DFT results

crystal, symmetry, method, result
ZnMo3, "Pm-3n, no. 223", PBEsol, logarithmic mean energy of the phonons that couple 20.6 meV; London penetration depth without defects 82 nm; coherence length without defects 47 nm; spread of the superconducting gap over the Fermi surface 78 %; product of λ and the phonons' mean square energy 322 meV²
ZrRuBi, F-43m, PBEsol, logarithmic mean energy of the phonons that couple 13.1 meV; London penetration depth without defects 64 nm; coherence length without defects 50 nm; spread of the superconducting gap over the Fermi surface 29 %; product of λ and the phonons' mean square energy 189 meV²
ordered Hf0.5Ti0.5Be, "Fm-3m, no. 225", PBEsol, logarithmic mean energy of the phonons that couple 18.5 meV; product of λ and the phonons' mean square energy 117 meV²
IrMg2H6, "Fm-3m, no. 225", PBEsol, logarithmic mean energy of the phonons that couple 57.8 meV; London penetration depth without defects 85 nm; coherence length without defects 1 nm; spread of the superconducting gap over the Fermi surface 12 %; product of λ and the phonons' mean square energy 19508 meV²
Ti3N2H2, "R-3m, no. 166", PBEsol, logarithmic mean energy of the phonons that couple 40.2 meV; London penetration depth without defects 45 nm; coherence length without defects 1293 nm; product of λ and the phonons' mean square energy 1159 meV²
InThLa2, "P4/mmm, no. 123", PBEsol, logarithmic mean energy of the phonons that couple 7.2 meV; London penetration depth without defects 74 nm; coherence length without defects 21 nm; spread of the superconducting gap over the Fermi surface 24 %; product of λ and the phonons' mean square energy 93 meV²
Tc2Zr, "Fd-3m, no. 227", PBEsol, logarithmic mean energy of the phonons that couple 13.5 meV; London penetration depth without defects 61 nm; coherence length without defects 8 nm; spread of the superconducting gap over the Fermi surface 30 %; product of λ and the phonons' mean square energy 412 meV²; thermodynamic critical field at 0 K 437 mT
Ba2Bi, I4/mmm, PBEsol, logarithmic mean energy of the phonons that couple 5.6 meV; London penetration depth without defects 122 nm; coherence length without defects 630 nm; product of λ and the phonons' mean square energy 20 meV²